According to SCAN0, KGeVCl₆ (C2, No. 5) (↑↑↓↓ spin order) has a max. atomic spin moment ms of 1.893 μB.
At the DFT-PBEsol level, HfMnF₆ (Fm3̄m, No. 225) (tetrahedral spin order) shows a max. atomic spin moment ms of 4.580 μB and an energy relative to the ferromagnetically initialized state of -1.435 meV per Mn atom.
At the RS-DDH level, nickel oxide (NiO) (R3̄m, No. 166) (+1.5% [11̄00] uniaxial strain) shows a max. atomic spin moment ms of 1.583 μB. Measurements on unstrained NiO (rhombohedral, R-3m) find an ordered moment of 2 μB (for Ni, neutron diffraction).
According to hybrid DFT (HSE06), CrVO₂ (R3̄m, No. 166) (UUD spin structure) has a max. atomic spin moment ms of 3.603 μB.
At the SOGGA level, Mn2CoPb (F-43m) shows a max. atomic spin moment ms of 3.010 μB.
At the r²SCAN+rVV10 level, OsF2I2 (Cmmm) (remark: doubtful: the result may have an error that comes from the set-up or the analysis) shows a max. atomic spin moment ms of 1.073 μB.
At the HSE12 level, Cr₂Nb₂WN₅ (Imm2, No. 44) shows a max. atomic spin moment ms of 2.526 μB.
According to HSE03, NiSr₃As₂O₉ (P3̄m1, No. 164) has a max. atomic spin moment ms of 1.741 μB.
According to hybrid DFT (HSE06), PbNiAg₂O₄ (P2/m, No. 10) (remark: not the ground state) has a max. atomic spin moment ms of 1.742 μB.
At the DFT (LDA) level, GaCrB₂O₆ (R3̄, No. 148) (parallel spins) shows a max. atomic spin moment ms of 2.668 μB.
At the DFT-PBEsol level, SrCu3Ge4O12 (Im-3) (-1% biaxial strain in the (001) plane) shows a max. atomic spin moment ms of 0.611 μB, a strain energy per atom of 3.093 meV atom⁻¹ and a mean biaxial stress (tension positive) of -4.642 GPa.
At the HSEsol level, MoF5 (C2/m) shows a max. atomic spin moment ms of 0.848 μB.
At the DFT (r2SCAN) level, MnCaBaO₄ (I4mm, No. 107) (keeping the BaSrMnO₄ lattice) shows a max. atomic spin moment ms of 2.582 μB.
According to DFT-PBEsol, a 2D slab of chromium thiophosphate (CrPS₄) has a max. atomic spin moment ms of 2.607 μB.
At the DFT (r2SCAN) level, neptunium tetrafluoride (NpF₄) (I4₁/amd, No. 141) shows a max. atomic spin moment ms of 2.603 μB.
At the DFT (r2SCAN) level, RuCrP (Pnma, No. 62) (P = 2.5 GPa) shows a max. atomic spin moment ms of 3.226 μB and an optical transition energy (median) of 2.016 eV.